Calculated properties

Q: What does r²SCAN give for KNaSO4 (P3m1)?
A: The formation enthalpy is -2.0 eV/atom.